Simulation summary

tungsten nitride WN (Pm-3m, No. 221), Ar in an interstitial position, energetically most favorable site, Ar dislodges N and takes its place, 4 W and 9 N around Ar, host N moved off regular sites
functional: r²SCAN
shortest Ar-W distance: 2.37 Å
shortest Ar-N distance: 2.73 Å
distance of Ar from the nearest ideal N site (a vacated one): 0.24 Å